{"formula": "orthorhombic Mg2NiO3", "sg": "Immm", "case": "temp. 300 K", "xc": "r2SCAN+U", "cubic-to-harmonic force ratio in percent at classical thermal displacements": 15, "percentage contribution of four-phonon processes to the scattering of heat-carrying phonons": 6, "Wigner coherence term as a percentage of total κ_L": 1}
{"formula": "rhombohedral NaDyS2", "sg": "R-3m", "case": "p-type transport", "xc": "r2SCAN + spin-orbit coupling", "thermopower at 900 K for a doping level of 1e+18 cm⁻³ [μV K⁻¹]": 765, "thermopower at 900 K for a doping level of 1e+19 cm⁻³ [μV K⁻¹]": 567, "thermopower at 900 K for a doping level of 1e+20 cm⁻³ [μV K⁻¹]": 372, "thermopower at 900 K for a doping level of 1e+21 cm⁻³ [μV K⁻¹]": 190}
{"formula": "trigonal Y2PdPt3Al2", "sg": "P3m1", "xc": "DFT-r2SCAN", "λ_ep": 0.35, "Σλ_ν/λ for the three lowest phonon branches (ν = 1–3) [%]": 26, "critical temperature for superconductivity [K]": 0.00, "anisotropic superconducting transition temperature [K]": 0.00, "phonon-enhanced Sommerfeld coefficient [mJ/(K² mol of formula units)]": 12, "N_↑(E_F) + N_↓(E_F) [per eV per atom]": 0.49}
{"formula": "cubic sodium thioantimonate (Na3SbS4)", "sg": "I-43m", "xc": "DFT-r2SCAN", "remark": "signs depend on the cell's orientation", "Pockels tensor component r41 (electronic part) [pm/V]": -3.11}
{"formula": "rhombohedral YSc(BO3)2", "sg": "R-3", "case": "p-type transport", "xc": "r2SCAN + spin-orbit coupling", "thermopower at 300 K for a doping level of 1e+18 cm⁻³ [μV K⁻¹]": 716, "thermopower at 300 K for a doping level of 1e+19 cm⁻³ [μV K⁻¹]": 518, "thermopower at 300 K for a doping level of 1e+20 cm⁻³ [μV K⁻¹]": 323, "thermopower at 300 K for a doping level of 1e+21 cm⁻³ [μV K⁻¹]": 147}
{"formula": "alpha-niobium oxyphosphate", "case": "conduction electrons", "xc": "r2SCAN + spin-orbit coupling", "thermopower at 600 K for a doping level of 1e+18 cm⁻³ [μV K⁻¹]": -804, "thermopower at 600 K for a doping level of 1e+19 cm⁻³ [μV K⁻¹]": -606, "thermopower at 600 K for a doping level of 1e+20 cm⁻³ [μV K⁻¹]": -409, "thermopower at 600 K for a doping level of 1e+21 cm⁻³ [μV K⁻¹]": -219}
{"formula": "wurtz-stannite Li2CdGeS4", "xc": "DFT-r2SCAN", "phonon cutoff frequency [cm^-1]": 438, "highest Γ-point LO phonon wavenumber [cm^-1]": 438, "mean vibrational frequency [cm^-1]": 244, "Debye temperature θ_D from the average phonon frequency [K]": 468, "largest phonon band gap [cm^-1]": 51, "zero-point energy (ZPE) [meV/atom]": 45.3}
{"formula": "monoclinic Ge3SeS2", "sg": "P21/m", "case": "temp. 300 K", "xc": "r2SCAN+rVV10", "frequency at which the normalised accumulated lattice thermal conductivity reaches 50% [cm^-1]": 56, "frequency at which the normalised accumulated lattice thermal conductivity reaches 90% [cm^-1]": 108}
{"formula": "hexagonal Sr2Ag2SbP", "sg": "P-6m2", "xc": "r2SCAN+rVV10", "root-mean-square displacement of Sr along one axis at 298 K [angstrom]": 0.104, "root-mean-square displacement of Ag along one axis at 298 K [angstrom]": 0.121, "root-mean-square displacement of Sb along one axis at 298 K [angstrom]": 0.106, "root-mean-square displacement of P along one axis at 298 K [angstrom]": 0.103}
{"formula": "In2Ga3As3S3", "sg": "Pmm2", "case": "electrons", "xc": "HSE06 + spin-orbit coupling", "peak thermoelectric power factor per relaxation time at 300 K [×10¹⁰ W/(m K² s)]": 1.7, "peak thermoelectric power factor per relaxation time at 600 K [×10¹⁰ W/(m K² s)]": 6.7, "peak thermoelectric power factor per relaxation time at 900 K [×10¹⁰ W/(m K² s)]": 16}
{"formula": "rutile-type nickel fluoride", "case": "temp. 300 K", "xc": "r2SCAN+U", "frequency at which the normalised accumulated lattice thermal conductivity reaches 50% [cm^-1]": 106, "frequency at which the normalised accumulated lattice thermal conductivity reaches 90% [cm^-1]": 219}
{"formula": "hexagonal Ti4GeN3", "sg": "P63/mmc", "xc": "DFT-r2SCAN", "phonon cutoff frequency [cm^-1]": 594, "mean vibrational frequency [cm^-1]": 352, "Debye temperature θ_D from the average phonon frequency [K]": 676, "largest phonon band gap [cm^-1]": 138, "zero-point energy (ZPE) [meV/atom]": 65.6, "constant-volume specific heat capacity at 298 K [J g⁻¹ K⁻¹]": 0.504}
{"formula": "wurtzite-derived Mg2SbN3", "xc": "DFT-r2SCAN", "highest polar longitudinal optical phonon frequency [cm^-1]": 805}
{"formula": "trigonal Ba3Bi2FeO9", "sg": "P-3m1", "case": "temp. 300 K", "xc": "r2SCAN+U", "median free path ℓ of the phonons that carry heat [nm]": 3.0, "thermal-conductivity-weighted median phonon group velocity [km/s]": 2.7, "median heat-carrier lifetime [ps]": 1.5}
{"formula": "M-europium orthotantalate", "case": "temp. 300 K", "xc": "DFT-r2SCAN", "frequency at which the normalised accumulated lattice thermal conductivity reaches 50% [cm^-1]": 65, "frequency at which the normalised accumulated lattice thermal conductivity reaches 90% [cm^-1]": 284}
{"formula": "orthorhombic potassium yttrium pentafluoride (K2YF5)", "sg": "Pnma", "xc": "DFT-r2SCAN", "root-mean-square displacement of K along one axis at 0 K [angstrom]": 0.060, "root-mean-square displacement of Y along one axis at 0 K [angstrom]": 0.038, "root-mean-square displacement of F along one axis at 0 K [angstrom]": 0.067}
{"formula": "tetragonal Hf2RuPdSb2", "sg": "I-42d", "case": "conduction electrons", "xc": "r2SCAN + spin-orbit coupling", "remark": "The undoped crystal's own electrons and holes change the coefficient by 10 μV/K or more up to 10¹⁹ per cm³ at 900 K, and the second set's often at heavier doping and lower temperature too. Those values hang on the gap, and on giving electrons and holes the same relaxation time. HSE06 gives these bands a gap of 1.12 eV", "thermopower at 300 K for a doping level of 1e+18 cm⁻³ [μV K⁻¹]": -522, "thermopower at 300 K for a doping level of 1e+19 cm⁻³ [μV K⁻¹]": -326, "thermopower at 300 K for a doping level of 1e+20 cm⁻³ [μV K⁻¹]": -147, "thermopower at 300 K for a doping level of 1e+21 cm⁻³ [μV K⁻¹]": -42}
{"formula": "triclinic Sr3Al4O9", "sg": "P-1", "case": "temp. 300 K", "xc": "DFT-r2SCAN", "κ_L along a [W m-1 K-1]": 3.0, "κ_lat (b axis) [W m-1 K-1]": 3.3, "c-axis lattice thermal conductivity [W m-1 K-1]": 3.6}
{"formula": "monoclinic Zr(PO4)F", "sg": "C2/c", "case": "temp. 300 K", "xc": "DFT-r2SCAN", "cubic-to-harmonic force ratio in percent at classical thermal displacements": 14, "percentage contribution of four-phonon processes to the scattering of heat-carrying phonons": 19, "Wigner coherence term as a percentage of total κ_L": 6}
{"formula": "monoclinic Rb6Si2O7", "sg": "P21/c", "case": "conduction electrons", "xc": "r2SCAN + spin-orbit coupling", "peak thermoelectric power factor per relaxation time at 300 K [×10¹⁰ W/(m K² s)]": 2.7, "peak thermoelectric power factor per relaxation time at 600 K [×10¹⁰ W/(m K² s)]": 7.5, "peak thermoelectric power factor per relaxation time at 900 K [×10¹⁰ W/(m K² s)]": 14}
{"formula": "orthorhombic cobalt tellurite (CoTeO3)", "sg": "Pnma", "case": "temp. 600 K", "xc": "r2SCAN+U", "median free path ℓ of the phonons that carry heat [nm]": 7.7, "thermal-conductivity-weighted median phonon group velocity [km/s]": 2.6, "median heat-carrier lifetime [ps]": 2.5}
{"formula": "La3Ga4Cl", "sg": "I4/mcm", "xc": "DFT-r2SCAN", "superconducting Tc (mu* = 0.10) [K]": 0.13, "superconducting Tc (mu* = 0.16) [K]": 0.00}
{"formula": "sillenite-type Bi12GeO20", "case": "conduction electrons", "xc": "HSE06 + spin-orbit coupling", "peak thermoelectric power factor per relaxation time at 300 K [×10¹⁰ W/(m K² s)]": 6.5, "peak thermoelectric power factor per relaxation time at 600 K [×10¹⁰ W/(m K² s)]": 14, "peak thermoelectric power factor per relaxation time at 900 K [×10¹⁰ W/(m K² s)]": 19}
{"formula": "rhombohedral cobalt(II) oxide (CoO)", "sg": "R-3m", "xc": "r2SCAN+U", "constant-volume specific heat capacity at 298 K [J g⁻¹ K⁻¹]": 0.554}